Computed values

monoclinic Pd8Sn2Bi in No. 12 by r2SCAN meta-GGA -> interband ε2 (0.5 eV) 74, interband ε2 (0.75 eV) 39, interband ε2 (1 eV) 31, interband ε2 (1.25 eV) 22, interband ε2 (1.5 eV) 18, interband ε2 (2 eV) 14
tetragonal NaSn5 in No. 113 by r2SCAN meta-GGA -> mean Bader basin volume (Na) 10.6 Å³, mean Bader basin volume (Sn) 33.9 Å³
tetragonal SrAg4In8 in No. 139 by r2SCAN meta-GGA -> electrons per atom (filled shells, Ag 4d) 9.8, band centre from the Fermi level (filled shells, Ag 4d) -5.43 eV, electrons per atom (filled shells, In 5s) 1.2, band centre from the Fermi level (filled shells, In 5s) -5.46 eV, electrons per atom (filled shells, In 5p) 2.2, band centre from the Fermi level (filled shells, In 5p) -3.45 eV
orthorhombic CuSbS in No. 31 by r2SCAN meta-GGA -> unscreened plasma energy of free electrons 4.14 eV, least unscreened plasma energy over polarisations 3.13 eV, lowest plasmon 18.41 eV, sunlight absorbed by an opaque piece 45 %, daylight through a 10 nm film 29 %, width of hyperbolic range 0.00 eV
BaMgPF in P4/nmm by r2SCAN meta-GGA -> shear modulus 31.2 GPa, Young's modulus 77.9 GPa, Poisson ratio 0.25, density 3.96 g/cm³, hydrostatic bulk modulus 51.3 GPa, universal anisotropy index 0.35
cubic Sc4AuAl12 in No. 229 by r2SCAN meta-GGA -> mean Bader charge (Sc) 1.36 e, mean Bader charge (Au) -3.36 e, mean Bader charge (Al) -0.17 e
orthorhombic LaAg3Zn2 in No. 63 by r2SCAN meta-GGA -> interband ε2 (3 eV) 7.8, interband ε2 (5 eV) 6.2
tetragonal NiAu3 in No. 139 by r2SCAN meta-GGA -> mean Bader charge (Ni) 0.40 e, mean Bader charge (Au) -0.13 e